Q: What does DFT-LDA give for orthorhombic CaLaRuNi (Amm2)?
A: The density of states within about 0.2 eV of the Fermi level is 1.037 states/eV per atom and the mean Fermi velocity is 2.140 10⁵ m/s.

Task: estimate the r2SCAN meta-GGA result for CdScAu2Si2 (P-6m2).
Answer: density of states within about 0.2 eV of the Fermi level 0.303 states/eV per atom

Task: estimate the HSE06 hybrid DFT result for orthorhombic V$_5$Co (Cmmm).
Answer: density of states within about 0.2 eV of the Fermi level 0.656 states/eV per atom

Q: What does SG4 give for tetragonal CaPdAl$_6$ (P4/mmm) (-1.6% biaxial strain parallel to (001))?
A: The density of states within about 0.2 eV of the Fermi level is 0.303 states/eV per atom and the mean in-plane stress, positive in tension is -1.615 GPa.

Task: estimate the vdW-DF2 result for tetragonal PdSe (P4$_2$/mmc) (external pressure of 6 GPa).
Answer: density of states within about 0.2 eV of the Fermi level 0.501 states/eV per atom and mean Fermi velocity 2.497 10⁵ m/s

Task: estimate the GGA-PBEsol result for hexagonal Pd$_2$Si$_3$ (P6$_3$/mmc).
Answer: density of states within about 0.2 eV of the Fermi level 0.278 states/eV per atom, shear modulus (Hill average) 15.56 GPa, Young's modulus (Hill average) 45.16 GPa, elastic constant C11 181.5 GPa, elastic constant C12 152.9 GPa and elastic constant C13 110.1 GPa

Q: What does LDA (VWN) give for tetragonal Al$_2$Pd$_3$Zn (P4/mmm)?
A: The density of states within about 0.2 eV of the Fermi level is 0.342 states/eV per atom.

Task: estimate the r²SCAN-L result for tetragonal MoAuAl (I4mm) (in the NbAuAl lattice).
Answer: density of states within about 0.2 eV of the Fermi level 0.943 states/eV per atom and mean Fermi velocity 2.884 10⁵ m/s

Task: estimate the r2SCAN meta-GGA result for L21 Fe$_2$MnGa (Fm-3m) (remark: not the ground state).
Answer: density of states within about 0.2 eV of the Fermi level 0.819 states/eV per atom, mean Fermi velocity 2.896 10⁵ m/s, spin polarisation near the Fermi level -40.79 % and largest spin moment on one atom 2.761 μB

Task: estimate the HSE06 hybrid DFT result for cubic Ti$_3$TaN (Pm-3m) (in the Hf$_3$TaN lattice).
Answer: density of states within about 0.2 eV of the Fermi level 0.388 states/eV per atom

Q: What does HSE06 hybrid DFT give for cubic Er$_3$InO (Pm-3m)?
A: The density of states within about 0.2 eV of the Fermi level is 0.575 states/eV per atom, the spin polarisation near the Fermi level is 21.49 % and the largest spin moment on one atom is 3.037 μB.

Q: What does r2SCAN meta-GGA give for hexagonal TiAl$_2$ (P6/mmm)?
A: The density of states within about 0.2 eV of the Fermi level is 0.867 states/eV per atom and the mean Fermi velocity is 2.922 10⁵ m/s.

Task: estimate the SOGGA result for tetragonal ScHfSb (P4/nmm).
Answer: density of states within about 0.2 eV of the Fermi level 0.834 states/eV per atom

Q: What does GGA-PBEsol give for In4P2NSb (P3m1)?
A: The density of states within about 0.2 eV of the Fermi level is 0.103 states/eV per atom, the shear modulus (Hill average) is 22.42 GPa, the Young's modulus (Hill average) is 60.21 GPa, the elastic constant C11 is 89.05 GPa, the elastic constant C12 is 51.26 GPa and the elastic constant C13 is 42.99 GPa.

Q: What does GGA-PBEsol give for Hf2CO (P4/mmm)?
A: The density of states within about 0.2 eV of the Fermi level is 0.328 states/eV per atom, the mean Fermi velocity is 8.064 10⁵ m/s, the shear modulus (Hill average) is 138.7 GPa, the Young's modulus (Hill average) is 350.8 GPa, the elastic constant C11 is 414.0 GPa and the elastic constant C12 is 235.2 GPa.

Task: estimate the HSE06 hybrid DFT result for orthorhombic In$_3$GaNAs$_3$ (Amm2).
Answer: density of states within about 0.2 eV of the Fermi level 0.123 states/eV per atom

Task: estimate the v2-sregTM result for orthorhombic La$_2$Ir$_2$Ni (Immm) (+3% biaxial strain parallel to (001)).
Answer: density of states within about 0.2 eV of the Fermi level 0.518 states/eV per atom

Task: estimate the HSE06 hybrid DFT result for orthorhombic Ti$_2$In (Cmcm) (-2.25% (001) biaxial strain, out-of-plane dimension fixed).
Answer: density of states within about 0.2 eV of the Fermi level 0.468 states/eV per atom, energy relative to the unstrained cell 18.68 meV/atom and mean in-plane stress, positive in tension -7.762 GPa

Q: What does SCAN give for Y6AlSn (P4/mmm) (on the lattice of Sc6AlSn)?
A: The density of states within about 0.2 eV of the Fermi level is 0.963 states/eV per atom.

Task: estimate the BEEF-vdW result for tetragonal V$_2$MoSi (P4$_2$/mmc).
Answer: density of states within about 0.2 eV of the Fermi level 0.714 states/eV per atom

Task: estimate the GGA-PBEsol result for F2K3N4Rb (Cm) (under an applied pressure of 15 GPa).
Answer: density of states within about 0.2 eV of the Fermi level 0.317 states/eV per atom

Task: estimate the optB86b-vdW result for PtPdCd (C2/m).
Answer: density of states within about 0.2 eV of the Fermi level 0.547 states/eV per atom

Q: What does HSE06 hybrid DFT give for tetragonal TiPtNiZn (I-4m2) (under uniaxial strain of -1.5% in the [100] direction) (remark: doubtful: the average over energy may be far from the value at the Fermi level itself, and can even change the other way)?
A: The density of states within about 0.2 eV of the Fermi level is 0.111 states/eV per atom.

Q: What does r²SCAN+D3(BJ) give for trigonal NbMoSe$_3$Te (P3m1)?
A: The density of states within about 0.2 eV of the Fermi level is 0.512 states/eV per atom.